Computed values

Within PBE, Hf6ZrC7 (R-3m) is found to have a formation enthalpy of -1.00 eV/atom.